| Compound | Symmetry | System | Method | Calculated band gap [eV] |
|---|---|---|---|---|
| NbMoN2 | P-3m1 | at 5 GPa | DFT (PBEsol) | 0.00 |